{"formula": "gaseous LaCp2H", "case": "name: bis(cyclopentadienyl)hydridolanthanum", "xc": "ωB97X-D3(BJ)", "Hirshfeld charge on the La atom [e]": 0.64, "Hirshfeld charge on each cyclopentadienyl ligand [e]": -0.17, "Hirshfeld charge on the lone H on the central La [e]": -0.29}
{"formula": "gaseous La(OAc)3⁺", "case": "doublet, rearranged, cation of: tris(acetato)lanthanum", "xc": "ωB97X-D3(BJ)", "Hirshfeld charge on the La atom [e]": 1.12, "Hirshfeld spin population on the La atom": 0.00}